First-principles data

Compound	System	Theory	Remark	Result
bare TiN (100) substrate	C atom (bonded to 2 H and 2 C) of intact adsorbed Si(nPr)Cl3, adsorbate coverage of 0.86 per nm²	r2SCAN ΔSCF on r2SCAN+rVV10 geometries	not checked against measurements; at best metastable, as a reacted form is lower; a bond of the surface opens	initial-state part of the C 1s shift (relative to C bonded to 2 H and 2 C in gaseous Si(nPr)Cl3, after adding the adsorbate-free surface's work function) -0.41 eV
adsorbate-free Mo (110) facet	C atom (bonded to 3 H and Si; one of 3 alike) of intact adsorbed SiMe3(OEt), adsorbate coverage of 0.89 per nm²	r2SCAN ΔSCF on r2SCAN+rVV10 geometries	not checked against measurements	initial-state part of the C 1s shift (relative to C bonded to 3 H and Si in gaseous SiMe3(OEt), after adding the adsorbate-free surface's work function) 1.65 eV
clean (100) surface of silicon with p(2×2) ordering of buckled dimers	C atom (in C5H7O; bonded to H and 2 C) of reacted acetylacetone (enol) (split into C5H7O (on Si) and OH (on Si)), adsorbate coverage of 0.85 per nm²	r2SCAN ΔSCF on r2SCAN+rVV10 geometries	not checked against measurements; other products may be lower	initial-state part of the C 1s shift (relative to C bonded to H and 2 C in gaseous Hacac) 2.05 eV
adsorbate-free Ir (111) facet	C atom (in C9H17N2Zr; bonded to H, 2 C and Zr; one of 5 alike) of reacted ZrCp(NMe2)3 (split into C9H17N2Zr (on Ir) and C2H6N (on Ir)), adsorbate coverage of 0.98 per nm²	r2SCAN ΔSCF on r2SCAN+rVV10 geometries	not checked against measurements; other products may be lower	initial-state part of the C 1s shift (relative to C bonded to H, 2 C and Zr in gaseous ZrCp(NMe2)3, after adding the adsorbate-free surface's work function) 2.07 eV
O(2×2)/Ru(0001) surface with hcp-site O at 1/4 ML coverage	C atom (bonded to H, C and N; C-C 1.36 Å, C-N 1.37 Å) of intact adsorbed imidazole, adsorbate coverage of 0.99 per nm²	r2SCAN ΔSCF on r2SCAN+rVV10 geometries	not checked against measurements	initial-state part of the C 1s shift (relative to C bonded to H, C and N in gaseous imidazole, 1.37 and 1.37 Å from its heavy neighbours, after adding the adsorbate-free surface's work function) 1.85 eV